Q: What does HSE06 give for a neutral Pd vacancy defect (site 4 of 4) in Pd$_9$TiY$_2$ in P4/mmm, No. 123 (vs. pure elements, 24 atoms/cell) (remark: doubtful: it includes the strain energy of another functional's geometry)?
A: The energy of formation is 2.0 eV.

Q: What does r2SCAN+rVV10+SOC give for a neutral Pt-on-Zn antisite in La3Pt2NiZn3 in P-62m (27-atom cell, from the pure elements) (remark: doubtful: it includes the strain energy of another functional's geometry)?
A: The energy of formation is -0.9 eV.